Q: What does r2SCAN give for the barium copper palladium oxide Ba₃CuPdO₅ in Cmmm?
A: The ΔHf is -2.00 eV atom⁻¹.

Task: estimate the r2SCAN+rVV10 result for Eu2I3Br in P21/m.
Answer: ΔHf -1.98 eV atom⁻¹

Task: estimate the r2SCAN result for ThTaO₃(BO₃) in Cmcm.
Answer: ΔHf -3.23 eV atom⁻¹

Task: estimate the r2SCAN+rVV10 result for the potassium copper oxide K₂CuO₂ in Immm.
Answer: ΔHf -1.19 eV atom⁻¹

Task: estimate the r2SCAN result for the nickel beryllium phosphide NiBeP in Pnma.
Answer: ΔHf -0.36 eV atom⁻¹

Task: estimate the r2SCAN result for LiAlO₂ (lithium aluminium oxide) in C2/m.
Answer: ΔHf -2.94 eV atom⁻¹
Experiment gives LiAlO2 (γ, P41212) a formation enthalpy of -1188.7 kJ/mol (298.15 K, solution calorimetry).

Task: estimate the r2SCAN result for Ba₂Mn₃As₂Te₂ in P4̄m2.
Answer: ΔHf -1.10 eV atom⁻¹

Q: What does r2SCAN+rVV10 give for TlAsTe₂ in P3̄m1?
A: The ΔHf is -0.11 eV atom⁻¹.

Q: What does r2SCAN+rVV10 give for the scandium gold silicide ScAuSi in F4̄3m?
A: The ΔHf is -0.73 eV atom⁻¹.

Q: What does PBE give for the calcium nickel boride CaNi₂B in P6₂22?
A: The ΔHf is -0.27 eV atom⁻¹.

Task: estimate the r2SCAN result for CsCl-type YbIn.
Answer: ΔHf -0.62 eV atom⁻¹

Q: What does r2SCAN give for KCdAs in P-6m2?
A: The ΔHf is -0.52 eV atom⁻¹.

Q: What does r2SCAN+U give for tavorite lithium cobalt fluorosulfate?
A: The ΔHf is -1.95 eV atom⁻¹.

Task: estimate the r2SCAN result for the lithium iridium oxide LiIrO₃ in C2/m.
Answer: ΔHf -1.23 eV atom⁻¹

Q: What does r2SCAN give for the nickel iron vanadium oxide NiFe₂VO₆ in P2₁?
A: The ΔHf is -1.85 eV atom⁻¹.

Task: estimate the PBE result for Ni₇Si₄P₈ in C2/m.
Answer: ΔHf -0.39 eV atom⁻¹